First-principles data

| Crystal | Symmetry | Case | Functional | Remark | Result |
|---|---|---|---|---|---|
| Sb16Se3 | No. 166 | neutral antimony vacancy (V_Sb), Wyckoff 6c, x = 0, y = 0, z = 0.32, antimony-rich | r²SCAN+rVV10 | - | formation energy before relaxation 0.75 eV |
| defect chalcopyrite ZnGa2S4 | I-4 | N on S's site | r²SCAN with HSE06 band edges | - | ZPL (e⁻ capture at q = 0) 2.16 eV; relaxation energy E_rel (electron capture, initial charge 0) 0.55 eV; average phonon energy ⟨ħω⟩ for electron trapping at a defect of charge 0 35 meV; Huang–Rhys factor (lower bound) for electron capture in the 0 charge state 15.7; classical barrier height Eb for radiationless electron capture at defect charge 0 1.18 eV; photoluminescence peak energy for radiative recombination of a conduction-band electron with the defect in charge state 0 1.61 eV |
| Y(CN2)F | No. 11 | oxygen incorporated on the fluorine sublattice (O_F), atomic chemical potentials pinned by the products of host decomposition | r²SCAN with HSE06 band edges | further charges may be stable | formation energy ΔEf with the Fermi level at the center of the bandgap 1.53 eV |
| C8H14N2O9Sr(100) surface | No. 15 | outermost layer half a layer of SrO, subsurface H | r²SCAN+rVV10 | - | outward displacement of the outermost Sr atoms relative to the slab centre -0.47 Å; outward displacement of the outermost O atoms relative to the slab centre 0.39 Å |
| Sc3MoO7(110) surface | No. 20 | outermost layer O, subsurface 2 O, from the bulk band edges | r²SCAN+U | - | VBM depth below vacuum 6.16 eV |
| Cu2(PO4)F(001) surface | No. 15 | outermost layer half a layer of Cu, subsurface OF, 2 O, Cu, O, P, P, O, Cu, 2 O, OF, 2 Cu and OF | r2SCAN | - | outward displacement of the outermost Cu atoms relative to the slab centre -0.70 Å |
| Cu3VTe2Se2(010) surface | No. 35 | outermost layer half a layer of Cu, subsurface Se | r2SCAN | - | E_CBM − ESS (lowest unoccupied surface state) 0.11 eV; scalar surface stress ½ Tr f (positive if tensile) 0.0 N/m |
| Cu2ZnSiTeS3 | Cm | F on S's site, site 2a at 0.86 0 0.71 | DD-RSH-CAM | - | (+1/−1) level relative to the valence band maximum 1.42 eV; (+1/−1) level's depth below the conduction band minimum 0.74 eV |